At the DFT-LDA level, a neutral S vacancy (site 2 of 3) in ZrHfS3Se (P3m1) (cell size N_atoms = 24) (remark: doubtful: the moment doesn't fit the electron count, so bands are partly filled on this k-mesh) shows a total magnetization of the cell of 0.662 Bohr magnetons and a maximum site-projected spin moment of 0.157 Bohr magnetons.

At the PW91+U level, vanadium substituting for Hf in SnHfO4 (I41/amd) (substitution level 1/4) shows a total magnetization of the cell of 1 Bohr magnetons and a maximum site-projected spin moment of 1.032 Bohr magnetons.

According to DFT-LDA, a neutral F vacancy (next to 1 Co, 1 Fe and 2 Na) in CoFeNa2F6 (C2/m) (cell size N_atoms = 30) has a total magnetization of the cell of 20 Bohr magnetons and a maximum site-projected spin moment of 3.650 Bohr magnetons.

At the RPBE level, N substituting for O (4-fold site) in AlInO3 (R32) (16.7% N-doped) shows a total magnetization of the cell of 1 Bohr magnetons and a maximum site-projected spin moment of 0.264 Bohr magnetons.